Simulation summary

crystal & space group & system & theory & d_min(K–S), q = +1 [angstrom] & K displacement from the ideal lattice site, charge state +1 [angstrom] & d_min(K–S), q = -1 [angstrom] & K displacement from the ideal lattice site, charge state -1 [angstrom] \\
\hline
zinc-blende ZnS & F-43m & K on Zn's site & DD-RSH-CAM & 2.88 & 1.12 & 2.67 & 0.32 \\